## orthorhombic Mn2GaO6 in Pbcn, no. 60
r²SCAN results
density: 5.46 g/cm³
energy above competing phases: 90 meV/atom
cohesive energy: 4.76 eV/atom

## tetragonal RbNa2VO4 in I-42m, no. 121
r²SCAN results
density: 3.27 g/cm³
cohesive energy: 4.72 eV/atom

## cubic Mg3CdTe4 in P-43m, no. 215
r²SCAN+rVV10 results
density: 4.29 g/cm³
energy above competing phases: 2 meV/atom
cohesive energy: 3.00 eV/atom

## GeS2 in P42/nmc
r²SCAN+D4 results
density: 3.27 g/cm³
experimental value: GeS2 (orthorhombic, Fdd2): density 2.94 g/cm³ (287 K)

## Bi3SbS6 in P21/m
r²SCAN+rVV10 results
density: 6.27 g/cm³
energy above competing phases: 2 meV/atom
cohesive energy: 3.31 eV/atom

## LiRhAl2 in Fm-3m
r²SCAN results
density: 5.06 g/cm³
energy above competing phases: -30 meV/atom
cohesive energy: 4.29 eV/atom
states at Fermi level: 0.35 per eV per atom

## zincblende PbTe
r²SCAN+rVV10 results
density: 5.87 g/cm³
cohesive energy: 2.98 eV/atom
experimental value: PbTe (Fm-3m): cohesive energy 465 kJ/mol (heats of formation); PbTe (altaite, Fm-3m): density 8.16 g/cm³ (293 K)

## Cu3AsTe4 in Pmn21
r²SCAN results
density: 6.10 g/cm³
energy above competing phases: 18 meV/atom
cohesive energy: 3.01 eV/atom
states at Fermi level: 0.42 per eV per atom

## triclinic YMo3O6 in P-1, no. 2
r²SCAN results
density: 6.46 g/cm³
energy above competing phases: 73 meV/atom
cohesive energy: 6.17 eV/atom
states at Fermi level: 0.17 per eV per atom

## tetragonal NiAuGa4 in P4/mmm, no. 123
r²SCAN results
density: 8.86 g/cm³
energy above competing phases: 9 meV/atom
cohesive energy: 3.53 eV/atom
states at Fermi level: 0.32 per eV per atom

## Al2CTe in I-42d
r²SCAN results
density: 4.31 g/cm³
energy above competing phases: 103 meV/atom
cohesive energy: 4.53 eV/atom

## 4H-SiC
r²SCAN results
density: 3.23 g/cm³
energy above competing phases: -294 meV/atom
cohesive energy: 6.44 eV/atom
experimental value: density 3.18 g/cm³ (4-layer polytype, ceramic, sintered, mixed 4H/6H, powder with 0.38 wt% O); SiC (β (cubic), F-43m): cohesive energy 6.34 eV per atom

## MgIn4As4Te in P-3m1
r²SCAN+rVV10 results
density: 5.21 g/cm³
energy above competing phases: 131 meV/atom
cohesive energy: 3.08 eV/atom
states at Fermi level: 0.27 per eV per atom

## monoclinic Ca12Mg6Sb4As2S9 in C2/m, no. 12
r²SCAN+rVV10 results
density: 3.18 g/cm³
energy above competing phases: 79 meV/atom
cohesive energy: 4.22 eV/atom

## trigonal Pd2Pt4Te11 in P-3m1, no. 164
r²SCAN+rVV10 results
density: 9.02 g/cm³
energy above competing phases: 91 meV/atom
cohesive energy: 3.90 eV/atom
states at Fermi level: 0.42 per eV per atom

## cubic Zn8Se3S5 in I-43m, no. 217
r²SCAN+rVV10 results
density: 4.67 g/cm³
cohesive energy: 3.22 eV/atom

## triclinic Sc2TiO5 in P1, no. 1
r²SCAN results
density: 3.62 g/cm³
energy above competing phases: -12 meV/atom
cohesive energy: 7.03 eV/atom

## orthorhombic Li2Mg22N7F25 in Amm2, no. 38
r²SCAN+rVV10 results
density: 3.17 g/cm³
energy above competing phases: 35 meV/atom
cohesive energy: 4.67 eV/atom

## hexagonal Ta2Co3Ge in P6_3/mmc, no. 194
r²SCAN results
density: 13.07 g/cm³
energy above competing phases: 77 meV/atom
cohesive energy: 5.89 eV/atom
states at Fermi level: 0.89 per eV per atom

## monoclinic WAl3 in C2/m, no. 12
r²SCAN results
density: 7.21 g/cm³
energy above competing phases: 141 meV/atom
cohesive energy: 4.74 eV/atom
states at Fermi level: 0.40 per eV per atom

## tetragonal BeAs2O6 in P4_2/mnm, no. 136
r²SCAN results
density: 5.53 g/cm³
energy above competing phases: 81 meV/atom
cohesive energy: 4.50 eV/atom

## monoclinic LiZnGaSi3S3 in P2/m, no. 10
r²SCAN+rVV10 results
density: 3.00 g/cm³
energy above competing phases: 26 meV/atom
cohesive energy: 4.05 eV/atom

## trigonal TaMo2N4 in P-3m1, no. 164
r²SCAN results
density: 9.09 g/cm³
energy above competing phases: 535 meV/atom
cohesive energy: 5.80 eV/atom
states at Fermi level: 0.48 per eV per atom

## orthorhombic TiBr3 in Fddd, no. 70
r²SCAN+rVV10 results
density: 4.26 g/cm³
energy above competing phases: 7 meV/atom
cohesive energy: 3.77 eV/atom
experimental value: TiBr3 (R-3): density 4.4 g/cm³; TiBr3 (phase not stated): cohesive energy 3.41 eV per atom (heats of formation)